Simulation summary

[PBEsol on rescaled r²SCAN geometries] Al3Sc (Pm-3m), free-standing 0.71 nm thick (111) film, 3 atomic layers, with 3.5 F atoms/nm² adsorbed in an ordered layer on the top face, 300 K, current along [1-21] (remark: not checked against measurements; very sensitive to the Fermi level; for the clean film: very sensitive to the Fermi level): G_bal/G_bal,clean along the same crystal direction = 1.04
[PBEsol on rescaled r²SCAN geometries] TaAs (No. 109), freestanding (001) thin film (t = 1.17 nm), 8 atomic planes, different top and bottom terminations (top: Ta), ordered array of 8.4 N adatoms per nm² on the upper surface, at 300 K, current flow in the better-conducting in-plane ⟨100⟩ direction (remark: not checked against measurements; for the clean film: a lower magnetic state may have been missed): G_bal/G_bal,clean along the same crystal direction = 0.876
[RPBE on rescaled r²SCAN geometries] CuAl2 (I4/mcm), free-standing 1.12 nm thick (101) film, 18 atomic layers, both faces Al-terminated and cut 0.34 Å above the next Cu layer, with 4.3 H atoms/nm² adsorbed in an ordered layer on the top face, 300 K, current along [010] (remark: not checked against measurements; for the clean film: partly reconstructed from the ideal cut): G_bal/G_bal,clean along the same crystal direction = 0.858